DFT results

At the r²SCAN+rVV10 level, the reaction O(surface) + 2 HBr(g) → 2 Br(surface) + H2O(g) on restructured clean m-HfO<sub>2</sub>(001) after substituting 2 Br for each of 5.7 O atoms per nm² (surface area of 1.05 nm² per cell) (remark: not checked against measurements; a rebuilt layer, which a real surface needn't reach) shows a mean ΔE<sub>rxn</sub> from zero up to this coverage of -1.26 eV and a mean reaction energy between 2.8 nm⁻² and this coverage of -0.55 eV.
According to rev-vdW-DF2//r²SCAN+rVV10, the reaction NH3(g) → N(surface) + 3/2 H2(g) on N/Cu(100) with 7.9 N atoms nm⁻² adsorbed on the originally clean surface (surface area of 1.01 nm² per cell) (remark: r2SCAN+rVV10 missed its lab check) has a mean ΔE<sub>rxn</sub> from zero up to this coverage of 1.20 eV.
At the RPBE//r²SCAN+rVV10 level, the reaction H2O(g) → O(surface) + H2(g) on O/Al(100) with 0.8 O atoms nm⁻² adsorbed on the originally clean surface (surface area of 1.27 nm² per cell) (remark: r2SCAN+rVV10 missed its lab check; a rebuilt layer, which a real surface needn't reach) shows a mean ΔE<sub>rxn</sub> from zero up to this coverage of -1.33 eV.
At the rev-vdW-DF2//r²SCAN+rVV10 level, the reaction HBr(g) → Br(surface) + 1/2 H2(g) on initially bare Si(100), with buckled dimers (p(2×2)), after adsorbing 8.5 Br per nm² (1.18 nm² cell) (remark: r2SCAN+rVV10 missed its lab check on metals; a rebuilt layer, which a real surface needn't reach) shows a mean ΔE<sub>rxn</sub> from zero up to this coverage of -1.39 eV.